Simulation summary

| compound | space group | method | remark | result | experiment |
|---|---|---|---|---|---|
| Na8Fe3S8 | C2 | r2SCAN | - | average volume per atom 21.4 Å^3/atom | - |
| InCl | Fm-3m | PBE | - | density 3.69 g/cc; energy above the convex hull of competing phases 27 meV atom⁻¹; cohesive energy (E_coh) 2.71 eV per atom | InCl (P213): cohesive energy = 2.95 eV per atom; InCl (cubic, P213): density = 4.19 g/cm³ (298 K) |
| τ-V2Co21B6 | - | r2SCAN | the magnetic order is undecided | net spin moment 0.86 μB/atom | - |
| CsSrI3 | Cmcm | vdW-DF3-opt2 | - | average volume per atom 45.8 Å^3/atom | - |
| LaYAl2O6 | Pmc21 | PBE | - | enthalpy of formation -3.27 eV per atom | - |
| LiZnBO3 | Cc | HSE06 | - | enthalpy of formation -2.18 eV per atom | - |
| Li2Ce2Bi3 | R-3m | PBE | - | density 7.22 g/cc; energy above the convex hull of competing phases 43 meV atom⁻¹; cohesive energy (E_coh) 3.46 eV per atom; D(EF) 1.57 per eV per atom | - |
| MoIr2B2 | P6_3/mmc | r2SCAN | - | average volume per atom 11.6 Å^3/atom | - |
| Ni2CoSn | Cmcm | PBEsol | - | net spin moment 0.00 μB/atom | - |
| K2NiF4-type Cs2CdCl4 | - | r²SCAN+rVV10 | - | density 3.74 g/cc; energy above the convex hull of competing phases -2 meV atom⁻¹; cohesive energy (E_coh) 3.17 eV per atom | - |
| PdI2Br2 | Pbam | rev-vdW-DF2 | - | density 5.69 g/cc | - |
| Ba2PtO2 | R-3m | HSE06 | - | calculated energy gap 2.77 eV | - |